At the AM05 level, a neutral Ru-on-Co antisite (next to 4 Co, 4 Ru and 4 Ta) in Ta2Ru3Co3 (space group P4mm) (32-atom cell) shows a DOS near EF (about ±0.4 eV) of 1.119 states/eV per atom.
At the DFT (r2SCAN) level, IrPd2AgO6 (space group No. 146) shows a DOS near EF (about ±0.4 eV) of 0.589 states/eV per atom, a G_VRH of 21.24 GPa, an aggregate Young's modulus Y (VRH) of 61.03 GPa, an elastic stiffness constant C11 of 247.6 GPa, an elastic stiffness constant C12 of 159.2 GPa and an elastic stiffness constant C13 of 129.8 GPa.
According to hybrid DFT (HSE06), the neutral point defect v_O (site 1 of 2) in TiVO3 (space group No. 155) (supercell of 40 atoms) (remark: not the ground state) has a DOS near EF (about ±0.4 eV) of 0.040 states/eV per atom, a spin polarization near EF of -62.83 %, a total spin moment ms of the cell of 16 μB and a highest spin magnetic moment among all atomic sites of 2.021 μB.
According to DFT (r2SCAN), Pd substituting for Mo in Mo (space group Im-3m) (1 in 32) (remark: doubtful) has a DOS near EF (about ±0.4 eV) of 0.645 states/eV per atom.
According to optB88-vdW, a neutral Li interstitial in Si5C3 (space group P3m1) (32-atom cell) has a DOS near EF (about ±0.4 eV) of 0.131 states/eV per atom.
According to DFT-PBEsol, the neutral point defect Sn_Ti in TiTaSn4 (space group No. 140) (supercell of 24 atoms) has a DOS near EF (about ±0.4 eV) of 0.643 states/eV per atom.
According to DFT-PBEsol, the point defect Nb_W in WSi2O6 (space group No. 15) (1 out of 4) has a DOS near EF (about ±0.4 eV) of 0.168 states/eV per atom.
At the MVS level, the neutral point defect As_Pb (3-fold site) in Pb2AsI (space group No. 160) (supercell of 28 atoms) shows a DOS near EF (about ±0.4 eV) of 0.143 states/eV per atom.